bixbyite In₂O₃ [Ia3̄, no. 206], (N_O–Ge_In) defect complex, charge +3, spin 1/2, on the In site with 6 O at a mean 2.19 Å, about C1 symmetry, nucleus: In with 5 O at 2.12 to 2.15 Å, 2.88 Å from the atom with the most spin
functional: DD-PBE0 on HSE06 geometries
remark: the isotropic part lacks core polarization
A_iso(¹¹⁵In): -17.5 MHz
b(¹¹⁵In) (A∥ = a + 2b): 1.29 MHz